Simulation summary

formula	symmetry	method	remark	energy of mixing ΔE_mix (reference states: Cu₄OS and Cu₄OSe, both in space group P4̄3m) [meV atom⁻¹]
Cu₈O₂SeS	F4̄3m, #216	MACE-MPA-0 (machine-learned potential)	doubtful: the cell and its end members may not have kept one structure	3.661